Calculated properties

compound  system  method  shortest bond length F-Zr [Å]  longest bond length F-Zr [Å]
fluorinated (001) surface of monoclinic ZrO2 with a bridging F coverage of 7.5 nm⁻²  surface F atom (bonded to 2 Zr; level with the surface's top heavy atom; one of 4 alike)  r2SCAN+rVV10  2.11  2.14